Calculated properties

DFT-PBE predicts that orthorhombic Fe4Ge7Ti2Zr2 in Fmm2 has a volume of 15.0 Å³/atom.
PET-OMat-S (machine-learned potential) predicts that orthorhombic ordered Sn0.25Ge0.75O2 in Cmmm (-2.4% [010] uniaxial strain) has a volume of 10.3 Å³/atom.
LAK predicts that orthorhombic CuLiPt in Imma has a volume of 15.6 Å³/atom.
DFT-r2SCAN gives tetragonal N6Nb2Ti3Zr in P4/mmm (+1.5% [100] uniaxial strain) a volume of 10.5 Å³/atom.
DFT-PBEsol predicts that tetragonal CCr2NNb2 in P4mm (-1.5% [100] uniaxial strain) has a volume of 11.0 Å³/atom.
PET-MAD-S 1.6 (machine-learned potential) predicts that LiMgH2 in P4/mmm (at 10 GPa) has a volume of 9.8 Å³/atom.
PET-OMat-S (machine-learned potential) gives rhombohedral C3HfNTi3 in R3m a volume of 10.7 Å³/atom.
PET-MAD-S 1.6+D3(BJ) (machine-learned potential) gives rhombohedral C2HfSi in R3m a volume of 13.0 Å³/atom.